Calculated properties

## gas-phase ion-pair dissociation e⁻ + SeOBr → SeO⁺ + Br⁻ + e⁻
PBE0-D3(BJ)//ωB97X-D3(BJ) results
remark: not checked against measurements
thermodynamic threshold energy at 0 K: 8.79 eV

## the gas-phase ion-pair formation e⁻ + Mo(O)H → MoH⁺ + O⁻ + e⁻
r2SCAN-D4//ωB97X-D3(BJ) results
remark: not checked against measurements
thermodynamic threshold energy at 0 K: 12.35 eV